* monoclinic zirconium oxide [P21/c], (Sc_Zr–N_O) defect complex, charge +1, spin 1/2, on the O site with 3 Zr at a mean 2.09 Å, about C1 symmetry, nucleus: Zr with 6 O at 2.06 to 2.27 Å and 1 N at 2.25 Å, 2.25 Å from the atom with the most spin: r²SCAN on HSE06 geometries ⁹¹Zr quadrupole coupling constant CQ 20.5 MHz, N↑ − N↓ in the atom's Voronoi cell -0.006 electrons
* HfZrO4 [Pc], Ga on Hf's site next to Ga on Hf's site, polar orthorhombic phase, Hf and Zr in alternate (001) planes, charge -1, spin 1/2, about C1 symmetry, nucleus: Zr with 7 O at 2.03 to 2.29 Å, 2.19 Å from the atom with the most spin: r²SCAN on HSE06 geometries (remark: this charge is never the stable one; the sign means little, as η is near 1) ⁹¹Zr quadrupole coupling constant CQ 27.6 MHz